First-principles data

Calculations on rock-salt NpP with r2SCAN yield a formation energy of -1.44 eV/atom.